Simulation summary

[PET-OMat-S (machine-learned potential)] platinum palladium nickel germanide PtPd2NiGe4 in #6: softest optical mode frequency at q = 0 (negative if unstable) = 78.74 cm-1
[PET-OMat-S (machine-learned potential)] BeCdSSe in #8: softest optical mode frequency at q = 0 (negative if unstable) = 43.08 cm-1
[PBE] Hf4AlN3 in P63/mmc: softest optical mode frequency at q = 0 (negative if unstable) = 38.43 cm-1
[PBEsol] 1T-TiTe2 in P-3m1: softest optical mode frequency at q = 0 (negative if unstable) = 100.4 cm-1
[PET-OMat-S (machine-learned potential)] NbSiC2 in #160: softest optical mode frequency at q = 0 (negative if unstable) = 147.9 cm-1
[PET-OMat-S (machine-learned potential)] GaAlIn2N3As in #8: softest optical mode frequency at q = 0 (negative if unstable) = 62.12 cm-1
[rVV10] Bi5PSe3Te3 in P3m1: softest optical mode frequency at q = 0 (negative if unstable) = 17.47 cm-1
[PET-OMat-S (machine-learned potential)] molybdenum gallium telluride Mo4GaTe8 in #216: softest optical mode frequency at q = 0 (negative if unstable) = 64.98 cm-1
[MACE-MPA-0 (machine-learned potential)] NbTaN2 in P-3m1: softest optical mode frequency at q = 0 (negative if unstable) = 128.4 cm-1
[PBEsol] strontium calcium fluoride Sr2CaF6 in #71, at 15 GPa: softest optical mode frequency at q = 0 (negative if unstable) = 120.2 cm-1, one-third of the trace of the high-frequency dielectric tensor = 2.414
[GFN1-xTB (tight binding)] ZrSSe, atomically thin sheet: softest optical mode frequency at q = 0 (negative if unstable) = 120.7 cm-1
[r2SCAN] Mg6SeTe5 in #65, +2.4% biaxial strain in the (001) plane, other dimensions held: softest optical mode frequency at q = 0 (negative if unstable) = -96.83 cm-1
[r²SCAN+rVV10] SnPBr in #156, at 0.5 GPa: softest optical mode frequency at q = 0 (negative if unstable) = 16.38 cm-1
[PET-MAD-S 1.6 (machine-learned potential)] HfNbSiGe in #47: softest optical mode frequency at q = 0 (negative if unstable) = -133.3 cm-1
[PET-OMAD-S+D3(BJ) (machine-learned potential)] YScAlN3 in P3m1: softest optical mode frequency at q = 0 (negative if unstable) = 149.4 cm-1
[revPBE+D3] cubic cadmium(II) sulfide in #216, -0.75% uniaxial strain along [111]: softest optical mode frequency at q = 0 (negative if unstable) = 248.9 cm-1